Computed values

the aqueous cleavage of the Si-O bond of Si(OSiH3)2(CH3)-OSiH3 (a cluster model of a low-k organosilicate) by water (helped by H3PO4), 3 further explicit waters, etchant at 1 mol/L, associative path
functional: ωB97M-V/SMD//B3LYP-D4
remark: this method missed its lab check
electronic energy of the reactant complex relative to the separated reactants: -39.1 kJ/mol
electronic energy of the first transition state relative to the separated reactants (Si-O forms and 2 H transfers): 38.2 kJ/mol
electronic energy of the intermediate relative to the separated reactants (adduct): 34.6 kJ/mol
electronic energy of the second transition state relative to the separated reactants (Si-O breaks and 2 H transfers): 36.4 kJ/mol
electronic energy of the product complex relative to the separated reactants: -29.1 kJ/mol

the reaction CH3CCH* → CH2CCH* + H* on W(110)
functional: rev-vdW-DF2
remark: this method missed its lab check
activation barrier from the adsorbed reactant: 0.67 eV
energy of the transition state relative to the gas-phase reactant: -3.74 eV

wurtzite GaN (space group P63mc), Ta on Ga's site, in its lowest form at each charge
functional: hybrid DFT (HSE06)
remark: not checked against measurements
lowest principal value of the elastic dipole (positive if it expands the crystal) (charge +1, Fermi level at the valence band top): 2.9 eV
middle principal value of the elastic dipole (positive if it expands the crystal) (charge +1, Fermi level at the valence band top): 8.4 eV
highest principal value of the elastic dipole (positive if it expands the crystal) (charge +1, Fermi level at the valence band top): 11.3 eV

SiHCH₃* dissociation into CH₃* and SiH* on Co(0001)
functional: r2SCAN+rVV10//rev-vdW-DF2
remark: the same calculation in rev-vdW-DF2 missed its lab check
activation barrier from the adsorbed reactant: 1.13 eV